- Ru3HgC (space group R-3m): AM05 (remark: doubtful) density of states within about 0.4 eV of the Fermi energy 1.160 states/eV per atom
- Co2 Ga3 Hf3 Zn1 (space group P-6): GGA-PBEsol average volume per atom 15.2 Å^3/atom
- GdYAl2O6 (space group R32): GGA-PBE density ρ 6.285 g cm⁻³, mean distance to the closest neighbouring atom 1.982 angstrom, length of lattice vector a 5.321 angstrom, cell parameter along the c axis 12.80 angstrom, mean Y–neighbor distance (3 nearest neighbors) 2.258 angstrom, mean Gd–neighbor distance (3 nearest neighbors) 2.290 angstrom
- ordered Ge1.5Si1.5N4 (space group Pm), C on the N site (C(N)) (site 3 of 8), site fraction 1/16: PBE+D3 net spin magnetisation per cell 1 μ_B, largest on-site spin moment 0.241 μ_B
- GaAl4As5 (space group Cm), (010) surface, 6.0 Å film: optB88-vdW (remark: doubtful: it includes the strain energy of another functional's geometry) E_surf 0.90 J/m2
- Li1 Na1 Nb1 S6 Ta1 (space group R3): DFT-LDA (remark: doubtful: it includes the strain energy of another functional's geometry) heat of formation -1.12 eV per atom
- ordered Si0.5Ge0.5 (space group Imm2): HSE03 calculated largest energy gap near the Fermi level 0.397 eV, calculated HOMO-LUMO gap 0.397 eV; vs experimental value: Si0.5Ge0.5 (alloy, amorphous): optical gap 1.45 eV (film, hydrogenated a-Si,Ge:H, about 50 at.% Ge, glow discharge, Tauc plot)
- S1 Se2 Zn3 (space group Cmc2_1), (100) surface plane, 17.6 Å thick layer: r²SCAN E_surf 0.39 J/m2
- Hg1 Ti3 (space group Pm-3m), Cd on the Hg site (Cd(Hg)), site fraction 1/8: DFT-LDA density of states within about 0.4 eV of the Fermi energy 1.309 states/eV per atom
- Se4 Sn1 Zr1 (space group C2/m), 2D sheet, thickness of 4 layers: r²SCAN electron work function 6.08 eV
- Au2 Sc1 (space group I4/mmm), (100) surface plane, 8.8 Å thick layer: GGA-PBEsol electron work function 4.03 eV
- Ni1 Pd1 (space group P-6m2): MACE-MPA-0 (machine-learned potential) G_VRH 65.04 GPa, Young's modulus (Voigt–Reuss–Hill average) 172.9 GPa, elastic tensor component C11 259.5 GPa, elastic tensor component C12 137.4 GPa, elastic tensor component C13 105.2 GPa, elastic tensor component C33 301.8 GPa